DFT results

ZnSnP2(100)/Si3Ge(110) [diamond structure (100)] junction by r2SCAN+rVV10 with dielectric-dependent hybrid r2SCAN band edges (remark: not checked against measurements) → barrier height for holes going from ZnSnP2 to Si3Ge -0.73 eV, barrier height for electrons going from Si3Ge to ZnSnP2 0.25 eV
AlGaAs2(100) [zincblende (110)]/ZrMo2O8(001) junction by r2SCAN+rVV10 with HSE06 band edges → barrier height for holes going from AlGaAs2 to ZrMo2O8 3.84 eV, barrier height for electrons going from ZrMo2O8 to AlGaAs2 1.26 eV
cubic CuI(110)/SrN6(011) junction by r2SCAN+rVV10 with HSE06 band edges → barrier height for holes going from CuI to SrN6 2.10 eV, barrier height for electrons going from SrN6 to CuI -0.26 eV
In4Sn3O12(01-1)/SnSe(111) (Cmcm) junction by r2SCAN+rVV10 with HSE06 band edges → barrier height for holes going from In4Sn3O12 to SnSe -3.29 eV, barrier height for electrons going from SnSe to In4Sn3O12 -0.99 eV
ferroelectric orthorhombic HfO2(110)/ZnTiO3(10-14) junction by r2SCAN+rVV10 with HSE06 band edges → barrier height for holes going from HfO2 to ZnTiO3 0.34 eV, barrier height for electrons going from ZnTiO3 to HfO2 1.62 eV
Sb2AsS2(20-1)/Sr2Ta2O7(010) junction by r2SCAN+rVV10 with HSE06 band edges → barrier height for holes going from Sb2AsS2 to Sr2Ta2O7 2.55 eV, barrier height for electrons going from Sr2Ta2O7 to Sb2AsS2 -1.20 eV
Ag2ZnSnS4(001)/SiGe(110) junction by r2SCAN+rVV10 with HSE06 band edges → barrier height for holes going from Ag2ZnSnS4 to SiGe -0.29 eV, barrier height for electrons going from SiGe to Ag2ZnSnS4 0.03 eV
I-42d CuAlSe2(101) on P42/mnm GeO2(110) by r2SCAN+rVV10 with HSE06 band edges → barrier height for holes going from CuAlSe2 to GeO2 3.33 eV, barrier height for electrons going from GeO2 to CuAlSe2 1.89 eV
LiC(101)/InSb(110) junction by r2SCAN+rVV10 with HSE06 band edges → barrier height for holes going from LiC to InSb -3.38 eV, barrier height for electrons going from InSb to LiC 1.17 eV
AlAs(100)/ZnSiAs2(100) junction, coincidence cell 4 by r2SCAN+rVV10 (remark: not checked against measurements) → barrier height for holes going from AlAs to ZnSiAs2 -0.41 eV, barrier height for electrons going from ZnSiAs2 to AlAs -0.06 eV
KLuS2(10-14)/PbO(100) junction by r2SCAN+rVV10 with HSE06 band edges → barrier height for holes going from KLuS2 to PbO -0.03 eV, barrier height for electrons going from PbO to KLuS2 0.35 eV
I-42d ZnGeAs2(100) on I41/amd TiO2(112) by r2SCAN+rVV10 with HSE06 band edges → barrier height for holes going from ZnGeAs2 to TiO2 3.05 eV, barrier height for electrons going from TiO2 to ZnGeAs2 0.48 eV